{"compound": "CsKUBr6", "space_group": "F-43m", "method": "GGA-PBEsol", "remark": "doubtful: the cell and its end members may not have kept one structure", "energy relative to the composition-weighted average of Cs2UBr6 and K2UBr6 in their Fm-3m forms [meV atom⁻¹]": 1.485}